Within DFT (LDA), the oxygen interstitial in Zr3C2N [P-3m1] is found to have a binding energy (BE) of one additional O atom of 0.71 eV, a ΔV on adding one O atom of 9.9 Å3 and a Δμ_tot of the cell upon incorporation of a single O atom of 0.00 μ_B.
Within DFT (r2SCAN), Os7B3 [P63mc] is found to have an E_form of 0.1 eV/atom.
Cu2ZrSn [Fm-3m] was studied in DFT (r2SCAN), where its modulus of rigidity (G) equals 28 GPa and its Young's modulus of elasticity equals 79 GPa.
Within DFT (r2SCAN), TiCrC2 [P63/mmc] is found to have a maximum on-site magnetic moment of 0.62 μ_B, a volume magnetization μ0M of 0.00 T, an abs((N_↑ − N_↓)/(N_↑ + N_↓)) at EF of 0.00 % and a magnetic energy difference ΔE = E_other − EFM (lowest-energy other order) of -5 meV per magnetic atom.
Within DFT-PBEsol, WPd7 [I4/mmm] is found to have an E_form of -0.1 eV/atom.
Within DFT (r2SCAN), AgAs2 [C2/c] is found to have an E_form of 0.0 eV/atom.
Within DFT (r2SCAN), the (100) surface of zircon-type ScAsO4 [I41/amd] is found to have a VBM depth below vacuum of 8.0 eV.
Within DFT (r2SCAN), the (001) surface of Li4MgHg [P21/m] (remark: on (001), N next to Li, H to Hg and Li) is found to have an Ea(NH3* dissociation, r2SCAN) of 1.00 eV, an energy barrier for dissociating gaseous NH3 on the surface (r²SCAN) of 0.17 eV and a r2SCAN saddle-point energy for NH3 dissociation of 0.173 eV.
Ba2MgAsP [C2/m] (carriers: holes) was studied in HSE06 with spin-orbit coupling where it matters, at 300 K, where its density of states effective mass of holes calculated with the HSE06 hybrid functional equals 0.58 mₑ.
Sc3IrAl3Si2 [P-62m] was studied in DFT (r2SCAN), where its ρ_calc equals 5.03 g/cm3, its ΔE vs. competing phases equals -49 meV/atom, its cohesive energy Ec equals 5.30 eV/atom and its Fermi-level density of states equals 0.28 per eV per atom.
Within the study of a defect (r2SCAN+rVV10, against HSE06's band edges), copper-site ruthenium in Cu2CdGeTe3Se [Cm] is found to have an E_f(defect) at EF = (EV + EC)/2 for the most favorable chemical potentials of 2.74 eV.
Within DFT (r2SCAN), cubic SrSnO3 [Pm-3m] (remark: no self-trapped carrier was found) is found to have an energy gain on self-trapping of an excess electron of 0.00 eV.
Within r2SCAN+rVV10, K2Cu2Te5 [Cmcm] is found to have an average volume per atom of 29 Å³/atom.
Within r2SCAN+U, spinel Ni2GeO4 is found to have a bulk modulus B0 of 208 GPa. Experimentally, it has a bulk modulus of 203 GPa.
YFe4Ge2 [Pnnm] was studied in DFT (r2SCAN), where its minimum site-exchange energy of two unlike atoms equals 1.52 eV.
Within DFT (r2SCAN), PuSn2 [I41/amd] is found to have a bulk modulus B0 of 60 GPa.
Within DFT (r2SCAN), ordered Sr0.875Ca0.125Ta4O11 [P312] is found to have an E_form of -3.2 eV/atom.
In31IrTe16Se32 (11-1) [Cm] was studied in r2SCAN+rVV10 (remark: perhaps lowered by a distortion), where its surface energy per unit area equals 0.5 J m⁻².
ordered Mg0.9375Zn0.0625Se0.5S0.5 [Fmm2] was studied in r2SCANh, where its calculated electronic band gap equals 3.9 eV.
Within DFT (r2SCAN), Fe3Al2Si4 [Cmcm] is found to have a ρ_calc of 5.06 g/cm3, a ΔE vs. competing phases of 26 meV/atom, a cohesive energy Ec of 4.68 eV/atom and a Fermi-level density of states of 0.17 per eV per atom.
Within r2SCAN+rVV10, Sc2InSe [P63/mmc] is found to have a modulus of rigidity (G) of 44 GPa and a Young's modulus of elasticity of 110 GPa.
BaZrTeO6 (10-12) [P-31c] was studied in DFT (r2SCAN), where its surface energy per unit area equals 0.8 J m⁻².
Within a hydrogen-like model (on r2SCAN+rVV10's band mass), the hydrogen interstitial in galena (PbS) [Fm-3m] (remark: a hydrogen-like estimate) is found to have a donor level below the CBM (HSE06) of 0.00 eV and a HSE06 ionization energy of the deepest defect level, measured from the nearer band edge of 0.00 eV.
Ti5N4 [P-3m1] was studied in DFT (r2SCAN), where its total magnetic moment per atom equals 0.0 μB per atom.